DFT results

We ran DFT-PBEsol on the Au monovacancy on the mixed Al–Au termination of P21/m AuAl(10-1) (ideal surface cut, minimum-energy termination, setting with β = 92°) (remark: not checked against measurements; this ideal face wouldn't be stable in equilibrium) and found that its effective energy of formation at 300 °C with respect to the bulk stoichiometric crystal is 0.52 eV.
We ran B2GP-PLYP-D3(BJ)//ωB97X-D3(BJ) on the gas-phase dissociation n-C3F7OCH3 → CF3CF2CF2OCH2 + H (parent molecule: heptafluoropropyl methyl ether) (remark: not checked against measurements) and found that its BDE(0 K) is 4.21 eV.
We ran DFT (r2SCAN) on the (Ga_Si–H_i) defect complex in low quartz (SiO2) (charge 0, atom: O with 1 H at 0.98 Å, 1 Si at 1.68 Å and 1 Ga at 1.99 Å, 1.0 Å from the defect) and found that its QTAIM atomic charge of O in the ground state is -1.45 e and its O Bader charge variation ΔQ with respect to the perfect lattice is 0.18 e.
When an In atom (bonded to 6 O at 2.12 to 2.57 Å) in amorphous In-Zn oxide (In:Zn = 1:1) (defect-free, quenched sample 3) is calculated with HSE06 on r²SCAN geometries (remark: such values missed their lab check, which had only other elements; a learned potential made the glass), the QCC C_Q for In-115 is -231 MHz.
When the band of the bend of GeH bonded to three Si (2 modes per cell) at the reacting site after the step GeH4(g) → GeH3* + H* (at neighbouring atoms of two dimers in one row (bare Ge and bare Ge)) on clean 2×1-reconstructed Si(001) surface (2.4 nm² surface cell) is calculated with r²SCAN+rVV10 (remark: the product may have lower forms), the intensity-weighted band centre (harmonic) is 573 cm⁻¹ and the harmonic frequency ω of the deuterated analog (D for H) is 408 cm⁻¹.
We ran r²SCAN+rVV10 on a free-standing Hf0.5Zr0.5O2 slab (parent phase: polar orthorhombic Pca21, orientation: (101), cation layers: 10) (polar axis along c, alternating Hf and Zr planes, clean surfaces) (remark: this method missed its lab check) and found that its (d_1,2 − d_bulk)/d_bulk for cation planes numbered from the +P face is -25.9 %, its (d_2,3 − d_bulk)/d_bulk for cation planes numbered from the +P face is 13.3 %, its (d_3,4 − d_bulk)/d_bulk for cation planes numbered from the +P face is -5.7 %, its (d_4,5 − d_bulk)/d_bulk for cation planes numbered from the +P face is 1.9 %, its (d_5,6 − d_bulk)/d_bulk for cation planes numbered from the +P face is 0.8 % and its (d_6,7 − d_bulk)/d_bulk for cation planes numbered from the +P face is 0.2 %.
We ran HSE06 on r²SCAN geometries on an O atom (bonded to 4 Ga; to 3 Ga without the defect; 3.44 Å from the defect) at an O vacancy (charge 0; the missing O was bonded to 3 Ga; nearest metals Ga at 1.5 Å, Ga at 1.6 Å, Ga at 2.2 Å, Ga at 3.4 Å and Ga at 3.7 Å) in non-crystalline Ga-Zn oxide of metal composition Ga:Zn = 5:1 (remark: such values missed their lab check; a learned potential made the glass) and found that its oxygen-17 quadrupolar coupling C_Q is 2.03 MHz.
We ran hybrid DFT (HSE06) on interstitial H diffusion in hexagonal La2O3 (P-3m1) (path: the lowest for long-range travel within one plane, charge +1) (remark: a rival form or path lies close; not checked against measurements) and found that its migration volume (positive if pressure raises the barrier) is -1.1 Å³, its strain derivative of the migration barrier for biaxial strain in the (001) plane (tensile positive) is 125 meV/%, its minimum strain derivative of the migration barrier over orientations, uniaxial stress along [100] (tensile strain positive) is 11 meV/% and its upper limit over orientations of the slope of hopping barrier versus tensile strain, uniaxial loading along [100] is 42 meV/%.